r2SCAN+rVV10 run on β-Si₃N₄(0001) surface with 6.0 Si-H and 6.0 NH groups per nm², etch step (*N)2(*NH)SiH + HF(g) + H2O(g) → (*N)2SiHF···*NH2 + H2O(g) (HF adding across the Si-N back bond (to *NH), with H2O as the proton's relay), periodic slab with a lateral area of 1.50 nm² finished: Si-F distance at the transition state (a bond that the reaction forms) = 2.01 Å, O-H distance at the transition state (a bond that the reaction forms) = 1.05 Å, N-H distance at the transition state (a bond that the reaction forms) = 1.41 Å, F-H distance at the transition state (a bond that the reaction breaks) = 1.41 Å, O-H distance at the transition state (a bond that the reaction breaks) = 1.17 Å, lower bound on the transition state's imaginary frequency = 801 cm-1
r2SCAN+rVV10 run on Si(111) surface with each topmost Si atom bonded to one H atom, etch step (*Si)3Si(OCH3) + HF(g) → (*Si)2SiF(OCH3) + *SiH (HF breaking the Si-Si back bond), periodic slab with a lateral area of 1.15 nm² finished: Si-F distance at the transition state (a bond that the reaction forms) = 1.98 Å, Si-H distance at the transition state (a bond that the reaction forms) = 1.71 Å, F-H distance at the transition state (a bond that the reaction breaks) = 1.24 Å, Si-Si distance at the transition state (a bond that the reaction breaks) = 2.72 Å, lower bound on the transition state's imaginary frequency = 877 cm-1